DFT results

amorphous Al2SiO5, Cr on Al's site, mean over sites; DFT-HSE06 (remark: this method missed its lab check; a learned potential made the glass; HSE06 spreads holes too much in silica; only 2 of 6 sites gave a value); ε_vert(+1→+2) − E_VBM -0.86 eV; E_C − E_t, vertical transition +1 → +2 6.65 eV